Computed values

formula & symmetry & system & theory & remark & E$_{vac}$ − E$_{CBM}$ [eV] & experiment \\
\hline
InAlSbAs & P3m1 & (11-20) surface, 4.3 Å film & N12 & - & 3.3 & - \\
hafnium oxide & P4$_2$/nmc, tetragonal & (1 0 0) face, 7.1 Å film & DFT-PBEsol & - & 2.0 & HfO2 (phase not stated): electron affinity = 2.5 eV \\
AlCaSiH & P3m1, trigonal & (11-20) face, 8.2 Å film & DFT-PBEsol & - & 3.8 & - \\
In4AlP2Sb3 & C2 & (100) surface, 9.7 Å film & DFT-PBEsol & - & 3.6 & - \\
Zn$_4$HgS$_4$Se & Imm2, orthorhombic & (1 0 0) face, 5.8 Å film & DFT-r2SCAN & - & 3.9 & - \\
Bi3InSb2Te9 & Cm & sheet, 2 layers & HSE06+D3(BJ) & doubtful & 4.6 & - \\
LaYO3 & P6/mmm & (10-11) surface, 4.0 Å film & DFT-PBEsol & - & 1.3 & - \\
MgPSe$_3$ & - & Bi at the Se position in a sheet, 1 in 24 & SCAN+rVV10 & - & 4.9 & - \\
cesium copper selenide CsCuSe & Cmcm, orthorhombic & (1 0 0) face, 8.2 Å film & DFT-HSE06 & - & 2.3 & - \\
ScSbSe$_3$ & - & two-dimensional structure & SOGGA & - & 4.5 & - \\
CdAg$_2$GeSe$_2$Te$_2$ & Fmm2, orthorhombic & (1 1 0) face, 15.3 Å film & DFT-PBEsol & - & 4.4 & - \\
Al$_4$GaP$_4$As & Cm, monoclinic & (0 1 0) face, 5.8 Å film & DFT-PBEsol & - & 5.2 & - \\